Calculated properties

amorphous HfO₂ film on amorphous In₃GaZn₂O₈, Zn atom (bonded to 3 O at 1.98 to 2.13 Å and 1 Ga at 2.48 Å; 3.0 Å from the defect's centre; 1.3 Å into the amorphous In3GaZn2O8 from the interface) at an O vacancy with added H (charge +1; 0.4 Å into the amorphous HfO2 from the interface) in a stack / HSE06 hybrid DFT (remark: one small model of the interface; atoms move off their sites; the passivant doesn't stay bonded at the defect) / zinc partial atomic charge (IAO scheme, ground state) 1.36 e